First-principles data

rutile MoO2 (space group P42/mnm), on the lattice of PtO2
functional: DFT (PBEsol)
spin polarisation near the Fermi level: 24.19 %
highest spin moment of any atom: 1.649 μ_B